First-principles data

formula & symmetry & case & theory & remark & result \\
\hline
amorphous InGaZnO_x (In/Ga/Zn molar ratio 1/1/2) & - & O atom (bonded to 2 In and 2 Zn; 3.54 Å from the defect) at interstitial H (charge +1; as a hydroxyl; nearest metals Ga at 2.4 Å, Zn at 2.5 Å, Zn at 2.6 Å, Zn at 2.8 Å and Ga at 2.9 Å) & DFT (r2SCAN) & not checked against measurements; a learned potential made the glass; without the cell's charged background, about 0.2 eV higher per unit of positive charge; with the core hole its sign may differ & initial-state O 1s binding energy relative to the average for oxygen in the defect-free film 0.21 eV; O 1s binding energy shift without final-state effects, relative to the same atom in the absence of the defect 0.11 eV \\
adsorbed SiI$_{2}$ on Mo(111) & - & - & detailed balance with unit sticking on RPBE//rev-vdW-DF2 & the same calculation in rev-vdW-DF2 missed its lab check on binding energies & log10 of the thermal desorption rate constant k$_{des}$ in s⁻¹ at 200 °C -15.1; log10 of the thermal desorption rate constant k$_{des}$ in s⁻¹ at 300 °C -9.5; log10 of the thermal desorption rate constant k$_{des}$ in s⁻¹ at 400 °C -5.6 \\
a stack of monoclinic HfO2(010) between Pt(111) electrodes & - & interface 1 & hybrid DFT (HSE06) & one small model of the interface; run without spin; this method failed its lab check on electron barriers & hole barrier Φ$_{h}$ (E$_{F}$ to oxide VBM) 2.94 eV \\
α-aluminium & - & - & RPBE & not checked against measurements & Fermi surface area (both spin channels included) 60.1 Å⁻²; ⟨v$_{F}$⟩ 15.9 ×10⁵ m/s; density of states at the Fermi level 0.412 states/(eV atom) \\
wurtzite GaN co-doped with Li (8.33% of cation sites) and Si (16.7% of cation sites) & - & fully relaxed Ga$_{36}$Si$_{8}$Li$_{4}$N$_{48}$ supercell, one special quasi-random structure & DFT (LDA) & the same calculation in r2SCAN+rVV10 missed its lab check & ε$_{∞}$,⊥ 5.40; ε$_{∞}$,∥ 5.56 \\
Rh$_{3}$Te$_{2}$ & Cmcm & relaxed using the r2SCAN functional, a the shortest axis and b the longest & r2SCAN + Boltzmann transport with a constant mean free path & not checked against measurements & [ρ(B) − ρ(0)]/ρ(0) (orbital, B ⊥ J, mean of three axes, Bλ = 100 T nm) 2.9 %; [ρ(B) − ρ(0)]/ρ(0) (orbital, B ⊥ J, mean of three axes, Bλ = 1000 T nm) 51 %; orbital Δρ/ρ (B ∥ I, three-axis average, Bℓ = 100 T nm) 1.6 %; orbital Δρ/ρ (B ∥ I, three-axis average, Bℓ = 1000 T nm) 22 % \\
gas-phase dissociation GeMe2(vinyl)⁺ → GeMe(vinyl) + CH3⁺ & - & - & ωB97M-V//ωB97X-D3(BJ) & not checked against measurements & 0 K dissociation energy 5.50 eV \\
gas-phase ion-pair formation e⁻ + c-C4F7 → c-C4F6⁺ + F⁻ + e⁻ & - & parent molecule: heptafluorocyclobutyl radical & PBE0-D3(BJ)//ωB97X-D3(BJ) & not checked against measurements & thermodynamic energy threshold E$_{thr}$ at 0 K 9.98 eV \\
amorphous InGaZnO$_{4}$ with a low mass density of 5.24 g cm⁻³ & - & O atom (bonded to 1 In, 2 Ga and 1 Zn; 3.12 Å from the defect) at an O vacancy holding one H (charge -1; as H on metal; the missing O was bonded to 1 In, 1 Ga and 1 Zn; nearest metals Zn at 1.6 Å, Ga at 2.1 Å, In at 2.7 Å, In at 3.6 Å and In at 3.7 Å) & LAK on r2SCAN geometries & such values missed their lab check; a learned potential made the glass; metals trap two of the electrons, and in HSE06 such forms are almost never as stable as charge +1; includes a lasting rearrangement of the glass & ¹⁷O quadrupolar coupling constant C_Q 2.30 MHz \\
gas-phase reaction MoCp2 + HOSiH2OSiH2OH → MoH(OSiH2OSiH2OH)Cp2 & - & second reactant: a molecular model of a pair of neighbouring silanols; surface modeled: silica & ωB97X-D3(BJ) & - & standard entropy of activation at 298 K (p° = 1 bar) on the triplet surface with respect to infinitely separated reactants -204.3 J/(mol K); zero-point energy contribution to the activation enthalpy relative to the separated reactants on the triplet pathway -1.2 kJ mol⁻¹ \\
amorphous Si3N4 with 4.3 NH2 and 4.3 NH per nm² & - & reaction N-H* + Ru(EtCp)2 → N-Ru(EtCp)* + EtCpH (Ru(EtCp)2 = bis(ethylcyclopentadienyl)ruthenium) at a full inhibitor layer of methanesulfonic acid (bound by MeSO3H + NH2* → CH3SO3* + NH3; 3.4 per nm²), less one molecule per cell,, 1.16 nm² cell & HSE06-D3(BJ)//r2SCAN+rVV10 & not checked against measurements; a spectator ligand has slipped on or left its metal; an unconfirmed saddle; its edge-sharing tetrahedra may be unusually reactive; one patch of a glass that a learned potential made; the slab has a lower form & energy of the transition state with respect to the separated reactants 2.68 eV; E$_{TS}$ − E$_{IS}$, with the adsorbed state as initial state (IS) 3.66 eV; increase in TS energy caused by the inhibitor, relative to the uninhibited surface, each at its best site 1.00 eV \\
bare (110) face of tungsten & - & reaction MoCl5 → MoCl4* + Cl* at a full inhibitor layer of 1,2-ethanedithiol (bound by ethanedithiol → C2H4* + 2 S* + H2; 2.0 per nm²), 1.48 nm² supercell, gas pressure 10 Pa & transition-state theory on optB88-vdW//r2SCAN+rVV10 & not checked against measurements; from a constrained structure, not a true saddle; the inhibitors move aside, over an unknown barrier; with estimated vibrations & log10 of the net rate per site in s⁻¹ at 250 °C, for this reaction in the absence of competing ones 4.1; log10 of the net rate per site in s⁻¹ at 400 °C, for this reaction in the absence of competing ones 3.6; log10 of the net rate per site in s⁻¹ at 550 °C, for this reaction in the absence of competing ones 0.5 \\
gas-phase reaction [Nb(OEt)5]2 → 2 Nb(OEt)5 & - & - & a collision-limit estimate on PBE0-D3(BJ) & not checked against measurements & log10 of the upper-bound first-order rate constant (s⁻¹) in the high-pressure limit at 200 °C 7.5; log10 of the upper-bound first-order rate constant (s⁻¹) in the high-pressure limit at 300 °C 10.0; log10 of the upper-bound first-order rate constant (s⁻¹) in the high-pressure limit at 400 °C 11.7 \\
stepped Si(001)-(2×1) (rebonded SB steps, otherwise clean) & - & reaction CH3* + H* → CH4(g) (recombinative desorption) at two neighbouring rebonded atoms at a step's foot (Si-CH3 and Ge-H), in-plane supercell area 4.73 nm² & HSE06-D3(BJ)//r2SCAN+rVV10 & not checked against measurements; other bonds change too; the steps were kept buckled, though a level form with spins is lower in some methods & energy of reaction to the separated products 1.48 eV; reaction energy, final state = products on the surface before desorption 1.26 eV; desorption energy of the gas-phase product 0.23 eV \\
non-crystalline In-Ga oxide of metal composition In:Ga = 1:1 & - & O atom (neighbours In at 2.02 Å (which has 4 O), In at 2.06 Å (5 O), In at 2.16 Å (6 O)), quenched, defect-free, sample ID 1 & LAK ΔSCF on r2SCAN geometries & not checked against measurements; a learned potential made the glass & ΔE$_{B}$(O 1s) with respect to the pristine-film O average -0.37 eV \\
gaseous dmae & - & name: 2-dimethylaminoethoxyl radical & binary-encounter-Bethe (BEB) theory on Hartree-Fock orbitals with an ωB97M-V threshold & not checked against measurements & electron-impact ionization rate constant (Maxwellian EEDF, T$_{e}$ = 2 eV) 2.8e-16 m³/s; electron-impact ionization rate constant (Maxwellian EEDF, T$_{e}$ = 3 eV) 2.1e-15 m³/s; electron-impact ionization rate constant (Maxwellian EEDF, T$_{e}$ = 5 eV) 1.4e-14 m³/s; electron-impact ionization rate constant (Maxwellian EEDF, T$_{e}$ = 10 eV) 8.2e-14 m³/s \\
the gas-phase dissociative ionization e⁻ + OsOCl4 → OsOCl3 + Cl⁺ + 2 e⁻ & - & - & B2GP-PLYP-D3(BJ)//ωB97X-D3(BJ) & not checked against measurements & thermodynamic energy threshold E$_{thr}$ at 0 K 15.41 eV \\
gas-phase reaction RuO4 + Si(NH2)(OSiH3)3 → RuO3(NHSi(OSiH3)3)(OH) & - & second reactant: a molecular model of an amino group on oxide; surface modeled: silicon oxynitride & transition-state theory with Eckart tunneling on PW6B95-D3(BJ)//ωB97X-D3(BJ) & not checked against measurements; spin-contaminated; part of the path wasn't followed, so the barrier may be higher & log₁₀[k$_{∞}$(100 °C)/(cm³ molec⁻¹ s⁻¹)] -32.3; log₁₀[k$_{∞}$(200 °C)/(cm³ molec⁻¹ s⁻¹)] -28.9; log₁₀[k$_{∞}$(300 °C)/(cm³ molec⁻¹ s⁻¹)] -26.5; log₁₀[k$_{∞}$(400 °C)/(cm³ molec⁻¹ s⁻¹)] -24.8 \\
non-crystalline Ga-Zn oxide of metal composition Ga:Zn = 5:1 & - & Ga atom (neighbours O at 1.82, 1.85, 1.93 and 2.12 Å; nearest metal Ga at 2.78 Å; 1.74 Å from the defect) with the most spin in its sphere at an O vacancy (charge +1; the missing O was bonded to 2 Ga and 1 Zn; nearest metals Ga at 1.6 Å, Ga at 1.7 Å, Zn at 2.2 Å, Ga at 2.9 Å and Ga at 3.2 Å) & HSE06 on r2SCAN geometries & a learned potential made the glass; this form is never the stable one in HSE06 & local s spin magnetization inside the PAW sphere 0.065 electrons; p-electron spin moment of the atom within its PAW sphere 0.057 electrons; spin-up minus spin-down d occupation in the atom's PAW sphere 0.013 electrons \\
isolated slab with 8 metal-atom layers built from bulk P21/c Hf$_{0.5}$Zr$_{0.5}$O$_{2}$ in the (-101) orientation & - & 1 HCl adsorbed on each side of the slab per 35 Å² cell, alternating Hf and Zr cation planes & one-shot HSE06 on r2SCAN+rVV10 orbitals and geometries & not checked against measurements; sensitive to the arrangement of H; the k-mesh can miss a band edge & IP (average of both sides) 8.71 eV; mean of the top- and bottom-surface EAs 3.26 eV; theoretical band gap (counting any surface states) 5.4 eV \\
single extra Cu atom in B- and P-containing silicate glass (BPSG) with 3 B and 2 P per 14 Si & - & Fermi level at the middle of the band gap & DD-PBE0 on r2SCAN geometries & not checked against measurements; the glass is a bond-switching model & stable charge state q 1 e \\
gas-phase dissociative ionization e⁻ + ZnMe(O2CH) → Zn(O2CH)⁺ + CH3 + 2 e⁻ & - & - & PBE0-D3(BJ)//ωB97X-D3(BJ) & not checked against measurements & thermodynamic energy threshold E$_{thr}$ at 0 K 11.35 eV \\
single gas-phase pair of neutral He and Xe atoms & - & lowest electronic state found, unrestricted calculation & scalar-relativistic r2SCAN & - & expectation value of S² at a separation of 0.1 Å 0.78; expectation value of S² at a separation of 0.125 Å 2.00; expectation value of S² at a separation of 0.15 Å 2.00; expectation value of S² at a separation of 0.2 Å 0.26; expectation value of S² at a separation of 0.25 Å 0.00; expectation value of S² at a separation of 0.3 Å 0.00 \\
polar orthorhombic (Pca21) Hf0.5Zr0.5O2 with Ga on 6.25% of the cation sites and F on 3.12% of the anion sites & - & stress-free, one quasi-random Hf15Zr15Ga2O62F2 cell, uniform polarization reversal with oxygen crossing the cation planes, through Pbcm & DFT (LDA) & not checked against measurements & energy barrier for polarization reversal 132.5 meV per formula unit; energy offset of the reversed-polarization state from the starting state, without dopant migration -0.6 meV per formula unit; P$_{s}$ along c (ΔP/2) 69.6 μC cm⁻² \\